Calculated properties

crystal, space group, theory, result
La2NiCu, Amm2, DFT-r2SCAN, average Bader volume per La atom 25.6 Å^3; average Bader volume per Ni atom 22.9 Å^3; average Bader volume per Cu atom 22.3 Å^3
Y4Ir2Ag, R-3m, DFT-r2SCAN, average Bader volume per Y atom 16.5 Å^3; average Bader volume per Ir atom 36.9 Å^3; average Bader volume per Ag atom 23.7 Å^3
CuBiBa2S5, "Cmc2_1, orthorhombic", r2SCAN+rVV10, average Bader volume per Ba atom 25.5 Å^3; average Bader volume per Bi atom 22.5 Å^3; average Bader volume per Cu atom 13.1 Å^3; average Bader volume per S atom 29.5 Å^3
Al3CoMg3Si2, "P-62m, hexagonal", DFT-r2SCAN, average Bader volume per Mg atom 5.9 Å^3; average Bader volume per Co atom 30.6 Å^3; average Bader volume per Al atom 10.4 Å^3; average Bader volume per Si atom 33.5 Å^3
Al3Ga4ZnSr2, "P-4m2, tetragonal", DFT-r2SCAN, average Bader volume per Sr atom 19.2 Å^3; average Bader volume per Zn atom 19.0 Å^3; average Bader volume per Ga atom 27.4 Å^3; average Bader volume per Al atom 14.1 Å^3
M-type TaLuO4, -, DFT-r2SCAN, average Bader volume per Lu atom 11.3 Å^3; average Bader volume per Ta atom 9.5 Å^3; average Bader volume per O atom 12.6 Å^3
C10H12CdN10O12, "P-1, triclinic", r2SCAN+rVV10, average Bader volume per Cd atom 14.6 Å^3; average Bader volume per C atom 7.0 Å^3; average Bader volume per O atom 16.0 Å^3; average Bader volume per N atom 11.5 Å^3; average Bader volume per H atom 2.5 Å^3
MgTiMoP3O12, "R3c, rhombohedral", r2SCAN+U, average Bader volume per Mg atom 5.3 Å^3; average Bader volume per Ti atom 7.1 Å^3; average Bader volume per Mo atom 12.1 Å^3; average Bader volume per P atom 2.8 Å^3; average Bader volume per O atom 15.7 Å^3
MoTaHf, "Imma, orthorhombic", DFT-r2SCAN, average Bader volume per Hf atom 15.8 Å^3; average Bader volume per Ta atom 19.8 Å^3; average Bader volume per Mo atom 21.0 Å^3
SnRb2Te2, "Cmc2_1, orthorhombic", r2SCAN+rVV10, average Bader volume per Rb atom 30.3 Å^3; average Bader volume per Sn atom 35.4 Å^3; average Bader volume per Te atom 55.4 Å^3
Ag2Mg2La, "I4/mmm, tetragonal", DFT-r2SCAN, average Bader volume per La atom 25.5 Å^3; average Bader volume per Mg atom 9.1 Å^3; average Bader volume per Ag atom 37.9 Å^3
BiPd2LaAs, "P4/nmm, tetragonal", DFT-r2SCAN, average Bader volume per La atom 23.4 Å^3; average Bader volume per Pd atom 20.5 Å^3; average Bader volume per Bi atom 26.9 Å^3; average Bader volume per As atom 20.2 Å^3
LiOsWO6, P42nm, DFT-r2SCAN, average Bader volume per Li atom 3.0 Å^3; average Bader volume per Os atom 10.5 Å^3; average Bader volume per W atom 8.8 Å^3; average Bader volume per O atom 12.6 Å^3
PtY2Ge3, "Fmmm, orthorhombic", DFT-r2SCAN, average Bader volume per Y atom 16.0 Å^3; average Bader volume per Pt atom 26.9 Å^3; average Bader volume per Ge atom 21.8 Å^3
Al12Mg16La, "R3m, rhombohedral", DFT-r2SCAN, average Bader volume per La atom 24.8 Å^3; average Bader volume per Mg atom 8.6 Å^3; average Bader volume per Al atom 35.4 Å^3
C12H10Br2O3, P-1, r2SCAN+rVV10, average Bader volume per C atom 8.2 Å^3; average Bader volume per H atom 6.3 Å^3; average Bader volume per O atom 15.1 Å^3; average Bader volume per Br atom 36.6 Å^3
TaW3, P4/mmm, DFT-r2SCAN, average Bader volume per Ta atom 14.0 Å^3; average Bader volume per W atom 17.1 Å^3
SnVNb14, "P4/mmm, tetragonal", DFT-r2SCAN, average Bader volume per Nb atom 18.0 Å^3; average Bader volume per V atom 13.9 Å^3; average Bader volume per Sn atom 23.1 Å^3
Sn3GaSc5, "P6_3/mcm, hexagonal", DFT-r2SCAN, average Bader volume per Sc atom 12.8 Å^3; average Bader volume per Ga atom 24.2 Å^3; average Bader volume per Sn atom 36.6 Å^3
CaRu2SiP, I4mm, DFT-r2SCAN, average Bader volume per Ca atom 12.7 Å^3; average Bader volume per Ru atom 18.6 Å^3; average Bader volume per Si atom 14.1 Å^3; average Bader volume per P atom 17.6 Å^3
Sr2MnScSe5, Cmc21, r2SCAN+rVV10, average Bader volume per Sr atom 19.0 Å^3; average Bader volume per Mn atom 13.2 Å^3; average Bader volume per Sc atom 11.0 Å^3; average Bader volume per Se atom 33.3 Å^3
Ga12ZnMg3, "P4/mmm, tetragonal", DFT-r2SCAN, average Bader volume per Mg atom 6.3 Å^3; average Bader volume per Zn atom 15.3 Å^3; average Bader volume per Ga atom 20.6 Å^3
Ga10NiLa3, "Pmmm, orthorhombic", DFT-r2SCAN, average Bader volume per La atom 23.3 Å^3; average Bader volume per Ni atom 14.9 Å^3; average Bader volume per Ga atom 20.1 Å^3
In2Cs3Cl7, "I4/mmm, tetragonal", r2SCAN+rVV10, average Bader volume per Cs atom 39.2 Å^3; average Bader volume per In atom 18.0 Å^3; average Bader volume per Cl atom 33.3 Å^3
Ag2Rb3CsAs2, "Pm, monoclinic", r2SCAN+rVV10, average Bader volume per Cs atom 37.3 Å^3; average Bader volume per Rb atom 29.4 Å^3; average Bader volume per Ag atom 30.1 Å^3; average Bader volume per As atom 39.2 Å^3
PuIn3S6, "P2_1/m, monoclinic", DFT-r2SCAN, average Bader volume per In atom 15.6 Å^3; average Bader volume per Pu atom 19.6 Å^3; average Bader volume per S atom 25.8 Å^3
Sr3Zn4Sn2, C2/m, DFT-r2SCAN, average Bader volume per Sr atom 20.6 Å^3; average Bader volume per Zn atom 25.3 Å^3; average Bader volume per Sn atom 39.2 Å^3
RbYSiO4, P21/m, DFT-r2SCAN, average Bader volume per Rb atom 26.9 Å^3; average Bader volume per Y atom 12.8 Å^3; average Bader volume per Si atom 2.8 Å^3; average Bader volume per O atom 17.2 Å^3
MoSnF6, "P-1, triclinic", r2SCAN+U, average Bader volume per Sn atom 20.3 Å^3; average Bader volume per Mo atom 10.6 Å^3; average Bader volume per F atom 16.5 Å^3
verbeekite (PdSe2), -, DFT-r2SCAN, average Bader volume per Pd atom 18.2 Å^3; average Bader volume per Se atom 22.4 Å^3
Pt2Pd3Rh2, "P-1, triclinic", DFT-r2SCAN, average Bader volume per Rh atom 14.2 Å^3; average Bader volume per Pd atom 14.2 Å^3; average Bader volume per Pt atom 16.3 Å^3
SnCuLaCa, "F-43m, cubic", DFT-r2SCAN, average Bader volume per Ca atom 15.1 Å^3; average Bader volume per La atom 25.1 Å^3; average Bader volume per Cu atom 27.4 Å^3; average Bader volume per Sn atom 40.3 Å^3